| compound | case | functional | remark | result |
|---|---|---|---|---|
| amorphous Si3N4 with 4.3 NH2 and 4.3 NH per nm² | reaction N-H* + Hf(OtBu)4 → N-Hf(OtBu)3* + tBuOH (Hf(OtBu)4 = tetrakis(tert-butoxo)hafnium) at a full inhibitor layer of butanal (bound by butanal → C4H8O*; 0.9 per nm²), 1.16 nm² cell | ωB97M-V//r²SCAN+rVV10 | not checked against measurements; an unconfirmed saddle; crowded by its periodic images; its edge-sharing tetrahedra may be unusually reactive; one patch of a glass that a learned potential made; the slab has a lower form | activation energy from the adsorbed state 0.62 eV |
| otherwise H-saturated 4H-SiC(11-20) | reaction H(g) + Cl* → HCl(g) (abstraction by a radical) at a surface Si atom, a neighbouring C bears H, 1.07 nm² cell | ωB97M-V//r²SCAN+rVV10 with a CCSD(T) cluster correction | not checked against measurements | E_ads before reaction (negative = bound) 0.03 eV; energy of the separated products relative to the separated reactants 0.34 eV; ΔE_rxn from the separated reactants to the adsorbed products, prior to desorption 0.19 eV; product desorption energy 0.15 eV |
| the gas-phase dissociation Ru(CO)2(PH3) → Ru(CO)2 + PH3 | - | ωB97M-V//ωB97X-D3(BJ) | not checked against measurements | 0 K bond dissociation energy 1.34 eV |
| the gas-phase dissociative electron attachment e⁻ + SiF3(OEt) → SiF3⁻ + OEt | - | r²SCAN-D4//ωB97X-D3(BJ) | not checked against measurements; a structure keeps a stray imaginary mode | thermochemical threshold Eth(0 K) 2.88 eV |
| tetragonal (P42/nmc) ZrO2 with S on 6.25% of the anion sites | stress-free, Zr32O60S4 cell | DFT-PBEsol | not checked against measurements; the tetragonal cell is distorted, and is tetragonal only on average | one third of the trace of the optical dielectric tensor 5.89 |
| gaseous HfBr2 | - | ωB97M-V//PBE0-D3(BJ) | spin-contaminated | ΔEST (ET − ES) 47.8 kJ mol⁻¹ |
| elementary step C2H2_ad → 2 CH_ad on Ir(111) with a B precoverage of 23.3 × 10¹⁴ atoms/cm² | 1.03 nm² cell | harmonic transition-state theory on RPBE//rev-vdW-DF2 | the surface itself rearranges; the layer rearranges into a lower form than its reference; the saddle has no imaginary mode on a rigid slab; the layer rearranges into a higher form than its reference, and a lower one may exist; the search may have missed a lower arrangement of the layer | log10 of the backward rate constant in site⁻¹ s⁻¹ at 300 °C and unit coverages -6.8 |
| graphite(0001) | one impact of a neutral 14 eV Ar atom, incident at 60° from the normal, on a line that passes 1.79 Å from C at the top and 1.37 Å from C at the top, slab at 0 K | RPBE molecular dynamics | not checked against measurements; the slab relaxed to another structure in this functional; one trajectory, not a mean | depth of the lowest point of the Ar trajectory below the topmost target atom (negative above it) -1.91 Å; greatest recoil energy of any of the slab's atoms 0.66 eV |